SrCaSnPbTe4 (space group P2/m), +3% [010] uniaxial strain, lateral dimensions fixed; HSE06; calculated band-gap energy: 1.71 eV